[r²SCAN ΔSCF on r²SCAN+rVV10 geometries] am-HfO2 with a surface OH concentration of 6.7 per nm², surface Hf atom (bonded to 6 O, and to N of the adsorbate; 1.4 Å below the adsorbate-free surface's top heavy atom) beside intact adsorbed Hf(NMe2)4, surface concentration Γ = 0.84 nm⁻² (remark: its lab check passed, but had no case like this; one small patch, and a learned potential made the glass; at best metastable, as a reacted form is lower; a bond of the surface opens; less sure for a transition metal in a compound): hafnium 4f7/2 core-electron binding energy shift (ΔCEBE) from the same level in the substrate = 0.56 eV, initial-state contribution to the substrate-referenced hafnium 4f7/2 binding-energy shift = 0.43 eV, final-state component of the Hf 4f7/2 CLS (referenced to the substrate line) = 0.13 eV
[r²SCAN ΔSCF on r²SCAN+rVV10 geometries] am-SiO2 with a surface OH concentration of 4.1 per nm², Hf atom (in C7H11HfN; bonded to N and 5 C, and to 2 O of the surface) of the adsorbed product of the step O-H* + O-Hf(C5H5)(NMe2)2* → (O)2Hf(C5H5)(NMe2)* + HNMe2 (earlier: HfCp(NMe2)3 binds at O-H and loses NMe2 as HNMe2), surface concentration Γ = 0.69 nm⁻² (remark: not checked against measurements; one small patch, and a learned potential made the glass; the surface is metastable, as it has a lower form; the product may have lower forms; less sure for a transition metal in a compound): Hf 4f7/2 core-level shift relative to Hf bonded to 3 N and 5 C in gas-phase HfCp(NMe2)3 = 1.98 eV, initial-state part of the Hf 4f7/2 shift (relative to Hf bonded to 3 N and 5 C in gaseous HfCp(NMe2)3) = 2.28 eV, final-state (screening) part of the Hf 4f7/2 shift (relative to Hf bonded to 3 N and 5 C in gaseous HfCp(NMe2)3) = -0.30 eV
[PBEsol ΔSCF on r²SCAN+rVV10 geometries] Si(111) surface with each outermost Si atom capped by one F atom, Hf atom (in Cl3Hf; bonded to 3 Cl, and to 2 F of the surface) of reacted HfCl4 (split into Cl3FHf (with F from the slab, on F) and Cl (on Si)), surface concentration Γ = 0.87 nm⁻² (remark: not checked against measurements; an idealized termination; other products may be lower; less sure for a transition metal in a compound): Hf 4f7/2 chemical shift referenced to the hafnium atom bonded to 4 Cl in the free HfCl4 molecule = -0.67 eV
[RPBE ΔSCF on r²SCAN+rVV10 geometries] NiAl(110) (clean surface), Hf atom (bonded to 3 N and 5 C) of intact adsorbed HfCp(NMe2)3, surface concentration Γ = 1.08 nm⁻² (remark: not checked against measurements; the hole is probably overscreened in this small cell; a charge-transfer final state, so the main line may lie higher; less sure for a transition metal in a compound): core-level Hf 4f7/2 binding-energy shift (relative to Hf bonded to 3 N and 5 C in gaseous HfCp(NMe2)3, after adding the adsorbate-free surface's work function) = 0.59 eV
[r²SCAN ΔSCF on r²SCAN+rVV10 geometries] NH2- and NH-covered beta-phase Si3N4(0001) (6.0 and 6.0 per nm², respectively), Hf atom (in C7H13HfN2; bonded to 2 N and 5 C, and to N of the surface) of the adsorbed product of the step N-Hf(C5H5)(NMe2)2* + NH3 → N-Hf(C5H5)(NH2)(NMe2)* + HNMe2 (earlier: HfCp(NMe2)3 binds at N-H and loses NMe2 as HNMe2), surface concentration Γ = 0.67 nm⁻² (remark: not checked against measurements; the product may have lower forms; less sure for a transition metal in a compound): Hf 4f7/2 core-level shift relative to Hf bonded to 3 N and 5 C in gas-phase HfCp(NMe2)3 = -0.90 eV, initial-state part of the Hf 4f7/2 shift (relative to Hf bonded to 3 N and 5 C in gaseous HfCp(NMe2)3) = -0.22 eV, final-state (screening) part of the Hf 4f7/2 shift (relative to Hf bonded to 3 N and 5 C in gaseous HfCp(NMe2)3) = -0.68 eV
[r²SCAN ΔSCF on r²SCAN+rVV10 geometries] hydroxylated α-Al2O3 (0001) facet with bridge-bonded OH at a surface concentration of 15.3/nm², Hf atom (in C13H17HfO; bonded to O and 6 C, and to 3 O of the surface) of the adsorbed product of the step O-H* + Hf(MeCp)2Me(OMe) → O-Hf(MeCp)2(OMe)* + CH4, surface concentration Γ = 0.73 nm⁻² (remark: not checked against measurements; the product may have lower forms; less sure for a transition metal in a compound): core-level Hf 4f7/2 binding-energy shift (relative to Hf bonded to O and 11 C in gaseous Hf(MeCp)2Me(OMe)) = -0.77 eV, initial-state part of the Hf 4f7/2 shift (relative to Hf bonded to O and 11 C in gaseous Hf(MeCp)2Me(OMe)) = 0.01 eV, final-state (screening) part of the Hf 4f7/2 shift (relative to Hf bonded to O and 11 C in gaseous Hf(MeCp)2Me(OMe)) = -0.78 eV
[PBEsol ΔSCF on r²SCAN+rVV10 geometries] clean W(110) surface, Hf atom (in C10H9ClHf; bonded to 10 C and Cl, and to 3 W of the surface) of reacted HfCp2Cl2 (split into C10H9ClHf (on W), H (on W) and Cl (on W)), surface concentration Γ = 0.88 nm⁻² (remark: not checked against measurements; other products may be lower; less sure for a transition metal in a compound): core-level Hf 4f7/2 binding-energy shift (relative to Hf bonded to 2 Cl and 10 C in gaseous HfCp2Cl2, after adding the adsorbate-free surface's work function) = -1.72 eV